DFT results

We ran r2SCAN on HSE06 geometries on a Ta–Y defect pair (Ta(Hf)–Y(Zr)) in HZO [Pc] (polar orthorhombic phase, Hf and Zr in alternate (001) planes, charge -1, spin 1/2, about C1 symmetry, nucleus: Ta with 7 O at 1.95 to 2.29 Å, part of the defect and with the most spin) and found that its N↑ − N↓ in the atom's Voronoi cell is 0.642 electrons.

When F⁻-induced Si–O bond scission in the SiO2 model cluster SiF3-OSi(OH)3 in water (no explicit water beyond the model, etchant concentration 1 mol·L⁻¹, associative mechanism) is calculated with ωB97M-V/SMD//B3LYP-D4 (remark: this method missed its lab check; with so few waters the separated reactants lie too high, so the etchant seems too reactive), the ΔGRC relative to isolated reactants (T = 25 °C) is -49.4 kJ/mol, the activation free energy from the separated reactants to the first transition state (Si–F bond formation) at 25 °C is -45.6 kJ/mol, the relative Gibbs energy of the intermediate adduct (25 °C, separated reactants taken as zero) is -113.9 kJ/mol and the G_rel of the product complex (25 °C, reference: infinitely separated reactants) is 29.1 kJ/mol.

When Co on the Hf site in zircon-type hafnium orthosilicate (most favourable atomic arrangement for each defect charge) is calculated with HSE06 (remark: not checked against measurements), the relaxation volume in charge state -1 with the Fermi level at the valence band maximum is -3.2 Å³ and the relaxation volume in charge state -1 with the Fermi level at the conduction band minimum is -7.2 Å³.

We ran r2SCAN+rVV10//rev-vdW-DF2 on Al(CH3)2Cl adsorbed on Rh(100) (remark: the same calculation in rev-vdW-DF2 missed its lab check on binding energies; some starts fell apart, so it may be short-lived) and found that its Gibbs adsorption energy within the harmonic approximation at 200 °C and 10 Pa is -1.34 eV, its Gibbs adsorption energy within the harmonic approximation at 300 °C and 10 Pa is -1.06 eV and its Gibbs adsorption energy within the harmonic approximation at 400 °C and 10 Pa is -0.78 eV.

When La on W's site in amorphous W2C (mean over sites) is calculated with PBEsol on r2SCAN geometries (remark: not checked against measurements; a learned potential made the glass), the substitution energy relative to bulk La and bulk W is 1.11 eV.

When the reaction AsH2C(CH3)3(g) → AsHC(CH3)3* + H* (dissociative adsorption) at the two atoms of one dimer (bare As and bare As) on clean GaAs(001)-(2×4)β2 (first-layer dimer, supercell area 2.55 nm²) is calculated with r2SCAN+rVV10, the d_As-As (new bond, final state) is 2.53 Å and the r(H-As), bond formed, in the product geometry is 1.51 Å.

We ran r2SCAN ΔSCF on r2SCAN+rVV10 geometries on a C atom (in C7H13N2Ti; bonded to 3 H and N; one of 2 alike) of the adsorbed product of the step N-Ti(C5H5)(NMe2)2* + NH3 → N-Ti(C5H5)(NH2)(NMe2)* + HNMe2 (earlier: TiCp(NMe2)3 binds at N-H and loses NMe2 as HNMe2) on (111) surface of TiN with a full NH overlayer where the next nitrogen layer would lie (surface coverage 1.08 nm⁻²) (remark: its lab check passed, but had no case like this; an idealized termination; the product may have lower forms; the hole is probably overscreened in this small cell) and found that its EB(C 1s) (EF = 0, calibrated to one experimental line) is 286.49 eV.

When Mo on the Si site in 3C-silicon carbide [F-43m] (3C polytype, charge 0, spin 1, about Td symmetry, nucleus: Si with 4 C at 1.89 Å, 4.36 Å from the atom with the most spin, mean of 6 alike) is calculated with r2SCAN on HSE06 geometries (remark: the isotropic part lacks core polarization), the isotropic HFCC of ²⁹Si is -1.07 MHz and the ²⁹Si anisotropic HFCC A_aniso (A∥ = A_iso + 2A_aniso) is -0.18 MHz.

When paired Nb_Mo and O_Te substitutionals at adjacent sites in free-standing monolayer 2H-MoTe2 is calculated with HSE06 (remark: such sites, shapes and spins missed their lab check), the overall spin moment when the charge is +1 is 0.0 Bohr magnetons, the shortest Nb–O interatomic distance at charge +1 is 1.95 Å, the Bader charge of the Nb atom in charge state +1 is 1.48 e, the shortest O–Nb interatomic distance at charge +1 is 1.95 Å, the Bader charge of the O atom in charge state +1 is -1.17 e and the overall spin moment when the charge is 0 is 1 Bohr magnetons.

We ran PBEsol on the band of the Si-O stretch of OH bonded to Si (mixed with the bend of OH bonded to Si; motion of the slab's own bonds; the higher in wavenumber of 2 such; one mode per cell) at the reacting site after the step O-SiMe3* + MoO2Cl2 → O-MoO2Cl* + SiMe3Cl (earlier: SiMe3(NMe2) binds at O-H and loses NMe2 as HNMe2) on α-cristobalite SiO2(101) with 4.9 single silanols per nm² (1.6 nm² cell) (remark: not checked against measurements; the product may have lower forms) and found that its integrated IR absorption intensity per cell, polarised along the surface normal is 0.3 km/mol.

We ran r2SCAN + transition-state theory with a kT/h prefactor on near-interface trivalent germanium (two Ge back bonds, one O back bond), Al2O3 on Ge(001) (0.3 Å into the Ge from interface 2, the lower (001) face of Ge against Al2O3, total charge 0, reaction: Ge-H + H2O → Ge-OH + H2) (remark: one path at one site in one model; not checked against measurements) and found that its log10 of the zero-point-energy-corrected forward reaction frequency in Hz (s⁻¹) at 125 °C is -6.2, its log10 of the zero-point-energy-corrected forward reaction frequency in Hz (s⁻¹) at 400 °C is 1.8, its log10 of the reverse-reaction rate per second with zero-point vibrational energy correction, 125 °C is 4.2 and its log10 of the reverse-reaction rate per second with zero-point vibrational energy correction, 400 °C is 8.0.

When C on Si's site next to C on Si's site in diamond cubic Si [Fd-3m] (net spin 0 μB at charge 0 and 1 μB at charge -1) is calculated with HISS (remark: the spin is unsure; may be a broken-symmetry spin state; the pair isn't bound at some charges; from an extrapolated curve; such barriers missed their lab check, and real ones can be far lower), the Eb,p (classical, CC diagram, q = -1 before capture) is 0.93 eV.